First-principles data

* amorphous InGaZnO4, Zn atom (neighbours O at 1.94, 2.04 and 2.10 Å; H at 1.66 Å; nearest metal Ga at 3.00 Å; 1.59 Å from the defect) at an O vacancy holding one H (charge -1; as H on metal; the missing O was bonded to 2 In and 2 Zn; nearest metals Zn at 1.6 Å, Zn at 2.2 Å, In at 2.3 Å, In at 2.6 Å and Zn at 3.1 Å): r2SCAN (remark: such values missed their lab check; a learned potential made the glass; it may ionize in a larger cell; metals trap two of the electrons, and in HSE06 such forms are almost never as stable as charge +1; includes a lasting rearrangement of the glass) C_Q (e²qQ/h) of ⁶⁷Zn -16.6 MHz, ηQ 0.42